MgRh$_{2}$In (space group Fm$\bar{3}$m) / PBEsol+DMFT / largest persistent d-electron local moment in the paramagnet 0.039 μ_B / max. d-shell μ$_{inst}$ 1.087 μ_B / quasiparticle mass enhancement 1/Z 1.140
Hf2WRu (space group P4/mmm) / PBEsol+DMFT / largest persistent d-electron local moment in the paramagnet 0.063 μ_B / max. d-shell μ$_{inst}$ 1.468 μ_B / quasiparticle mass enhancement 1/Z 1.025